First-principles data

We ran r²SCAN+rVV10, with independent particles on hexagonal InNbS₂ (P6̄m2) and found that its film extinction coefficient at 365 nm is 2.10 and its 365 nm refractive index (RI) of the film is 2.43.

We ran r²SCAN, with independent particles on monoclinic Sc₅O₂ (C2/c) and found that its film extinction coefficient at 365 nm is 1.77 and its 365 nm refractive index (RI) of the film is 2.11.